La2Y3PdPt in P-1, no. 2; PBEsol; volume: 27 Å³ per atom
ordered Rb0.5Na0.5PbSb0.5As0.5 in Cm, no. 8; PET-MAD-S 1.6 (machine-learned potential); volume: 34 Å³ per atom
Ti3Sn5O16 in C2, no. 5; r²SCAN; calculated band gap: 3.4 eV
Y6CoI10 in P-1, no. 2; PBEsol (remark: doubtful: the moment doesn't fit the electron count, so bands are partly filled on this k-mesh); largest spin moment on one atom: 0.053 μB
YInGaN3 in P21, no. 4, (1 0 0) slab, 10.6 Å film; LDA; electron affinity: 4.8 eV
Sc2TaBC in C2, no. 5; PBEsol; formation energy: -0.4 eV per atom
Cu2GeS2Te in Imm2; HLE16; calculated smallest direct gap: 0.829 eV
ScCuGa2 in Cmcm; optPBE-vdW; density of states within about 0.2 eV of the Fermi level: 0.438 states/eV per atom